{"formula": "MgPd₂Ag", "sg": "Fm3̄m", "xc": "optB88-vdW", "minimum optical phonon frequency ω_min at the Γ point (imaginary modes negative) [cm^-1]": 118.9}
{"formula": "Cd4HgS4Te", "sg": "Cm", "xc": "PBEsol", "mean atomic volume [Å³/atom]": 26.6}
{"formula": "Ba₆SSe₃Te₂", "sg": "C2/m", "xc": "r2SCAN", "directionally averaged hole effective mass (harmonic mean) [mₑ]": 0.520}
{"formula": "Pd₈Ni₃Pt", "sg": "P1", "case": "-0.8% uniaxial strain along [100]", "xc": "EAM (force field)", "energy difference ΔE with respect to the unstrained lattice [meV per atom]": 0.369, "axial stress under uniaxial loading (tensile positive) [GPa]": -1.039}